Computed values

formula, symmetry, system, method, remark, result
BeO, P63mc, "Mg migration by the vacancy mechanism, wurtzite, on Be's site, paired with a vacancy of Be, charge -2", DFT (r2SCAN), -, (0 0 1) in-plane migration barrier 1.75 eV; highest transition-state energy among solute hops 0.44 eV; upper-bound estimate of the three-dimensional migration energy barrier 1.86 eV
ferroelectric LiNbO3, R3c, O vacancy, hybrid DFT (HSE06), further charges may be stable, ε(+2/+1) − Ev 4.13 eV; Ec − ε(+2/+1) 0.99 eV; ε(+1/0) − Ev 4.49 eV; Ec − ε(+1/0) 0.63 eV
(111) Heusler PrAu2In surface, -, In termination above Au, DFT (r2SCAN), -, WF 4.41 eV
double perovskite tricalcium tungstate, -, "carbon at the oxygen position (C_O), 4e site (0.26, 0.73, 0.43)", r²SCAN with HSE06 band edges, -, ε(+1/−2) − Ev 3.14 eV; Ec − ε(+1/−2) 1.54 eV
alpha-NaFeO2-type SrHfN2, -, hafnium self-interstitial (Hf_i), DD-RSH-CAM, further charges may be stable, ε(+4/+3) − Ev 1.26 eV; Ec − ε(+4/+3) 0.02 eV; ε(+3/+2) − Ev 1.27 eV; Ec − ε(+3/+2) 0.00 eV; ε(+2/+1) − Ev 1.27 eV; Ec − ε(+2/+1) 0.00 eV
(111) fluorite-type PtGa2 surface, Fm-3m, Ga termination above Pt, DFT (r2SCAN), -, average surface stress (fxx + fyy)/2 (positive in tension) -0.6 N/m
(101) Cr2 La3 N6 surface, I4/mmm, CrN termination above N, DFT (r2SCAN), -, average surface stress (fxx + fyy)/2 (positive in tension) 2.3 N/m
(001) Cr1 Cu1 Hf1 S4 surface, Imma, "Cu termination above Cr2S4, from the bulk band edges", hybrid DFT (HSE06), -, EA 4.82 eV
(101) In3 Zr1 surface, I4/mmm, half a plane of In termination above In and Zr, DFT (r2SCAN), -, outward displacement of the outermost In atoms relative to the slab centre -0.14 Å
(0001) Al6 Au1 Si4 Y2 surface, R-3m, Al termination above Si, DFT (r2SCAN), -, surface energy σ 0.95 J/m2
ZrC1−xNx (x = 0.5), Fm-3m, random alloy, DFT (r2SCAN), -, mixing enthalpy -54.0 meV/atom; enthalpic interaction parameter -0.432 eV per shared site; density 6.88 g/cm3; (V − V_Vegard)/V_Vegard 0.1 %
Ca1 O8 Te1 Zr2, Cmmm, "missing oxygen atom (V_O), crystallographic site 4i, (x, y, z) = (0, 0.32, 0)", r²SCAN with HSE06 band edges, -, unpaired electron count at charge +2 0.00; unpaired electron count at charge +1 1; unpaired electron count at charge 0 0.00
scheelite lanthanum orthoniobate, -, oxygen self-interstitial (O_i), r²SCAN with HSE06 band edges, -, unpaired electron count at charge +2 0.00; unpaired electron count at charge +1 1; unpaired electron count at charge 0 0.00; unpaired electron count at charge -2 0.00
zinc-blende cadmium(II) telluride, -, vacancy–vacancy complex (V_Cd–V_Cd), hybrid DFT (HSE06), v_Cd–v_Cd can rearrange into a lower defect, defect magnetic moment μ in the q = -2 state 0 μ_B; defect magnetic moment μ in the q = -3 state 1 μ_B
bixbyite diindium trioxide, -, hydrogen–vacancy complex (H_i–V_In), PBE0, the host may rearrange around v_In–H_i(+2); the host may rearrange around v_In–H_i(+1), ε(+2/+1) − Ev 0.94 eV
TiS2, R-3m, "F on S's site, in the growth that favours it most", r²SCAN+rVV10 with HSE06 band edges, -, formation energy in the +1 charge state with the Fermi level at the valence band maximum 0.17 eV; formation energy in the 0 charge state with the Fermi level at the valence band maximum 0.82 eV
baddeleyite (zirconium(IV) oxide), -, chlorine–calcium complex (Cl_O–Ca_Zr), DFT (r2SCAN), the host may rearrange around Ca_Zr–Cl_O(+3); Ca_Zr–Cl_O(+3) may not be converged; the host may rearrange around Ca_Zr(0); the host may rearrange around Cl_O(+3), complex binding energy (positive = bound) for Ca_Zr⁰ + Cl_O⁺³ -> (Ca_Zr–Cl_O)⁺³ 0.84 eV
Bi6 O12 W1, R-3, "vanadium at the tungsten position, in the growth limit that most favours this defect", r²SCAN+rVV10 with HSE06 band edges, -, formation energy in the -1 charge state with the Fermi level at the valence band maximum 2.58 eV; formation energy in the -2 charge state with the Fermi level at the valence band maximum 4.69 eV
Hf3 S8 Zr1, R-3m, "aluminum at the hafnium position (Al_Hf), in the growth limit that most favours this defect", r²SCAN+rVV10 with HSE06 band edges, further charges may be stable, ΔHf (EF = E_VBM + Eg/2) 1.06 eV
Cd1 Ga4 P4 S1, R3m, "missing phosphorus atom (V_P), Wyckoff position 3a (0, 0, 0.05)", r²SCAN with HSE06 band edges, further charges may be stable, ε(+3/+1) − Ev 0.20 eV; Ec − ε(+3/+1) 2.17 eV; ε(+1/0) − Ev 1.16 eV; Ec − ε(+1/0) 1.20 eV; ε(0/−1) − Ev 1.36 eV; Ec − ε(0/−1) 1.00 eV
B6 O18 Sr7 Zr1, R-3, "beryllium at the boron position (Be_B), in the growth limit that most favours this defect", r²SCAN with HSE06 band edges, -, ΔHf (EF = E_VBM + Eg/2) 1.07 eV
Cl1 Ga1 Te1, Pnnm, "tellurium antisite on the chlorine site (Te_Cl), in the growth limit that most favours this defect", r²SCAN+rVV10 with HSE06 band edges, -, ΔHf (EF = E_VBM + Eg/2) 1.12 eV
Au2 Si2 Sr1, I4/mmm, dilute As solute, DFT (r2SCAN), it replaces Si, E_sol at the solubility limit 0.49 eV; volume change of the host lattice 8.1 Å³ per solute atom
GdPtSb, F-43m, "(111) surface, ending in Gd over Pt", DFT (r2SCAN), -, WF 2.68 eV
Ac1 Bi3 S6, P21/m, "missing actinium atom (V_Ac), in the growth limit that most favours this defect", r²SCAN+rVV10 with HSE06 band edges, further charges may be stable, formation energy in the +1 charge state with the Fermi level at the valence band maximum 1.63 eV; formation energy in the -1 charge state with the Fermi level at the valence band maximum 3.06 eV; formation energy in the -3 charge state with the Fermi level at the valence band maximum 4.66 eV
F2 Mg2 O3 Se1, Pnma, self-trapped electron, DFT (r2SCAN), -, trapping energy 1.47 eV; level position below the CBM 3.59 eV; energy cost of the lattice distortion 2.12 eV; barrier height for site-to-site hopping 0.55 eV
ZnMo2O4, Fd-3m, "neutral Zn vacancy, Zn-rich", r²SCAN+U, -, defect formation enthalpy ΔHf 3.33 eV
LiCaYBr6, P-31c, Y on Ca's site, hybrid DFT (HSE06), further charges may be stable, ε(+1/0) − Ev 4.53 eV; Ec − ε(+1/0) 0.69 eV
wurtz-stannite Ag2CdSiS4, -, "sulfur antisite on the cadmium site (S_Cd), in the growth limit that most favours this defect", r²SCAN with HSE06 band edges, further charges may be stable, ΔHf (EF = E_VBM + Eg/2) 1.37 eV
(10-10) Ga1 In1 O5 Zn2 surface, P63/mmc, Zn2O3 termination above In2Ga2O4, DFT (r2SCAN), -, surface energy σ 1.09 J/m2
(01-12) F9 Ir2 Ni1 surface, P321, half a plane of NiF termination above F, DFT (r2SCAN), -, surface energy σ 0.68 J/m2
C12H14O16Zn3, P-1, "(100) surface, ending in ZnO over H", r²SCAN+rVV10, -, surface energy σ 0.49 J/m2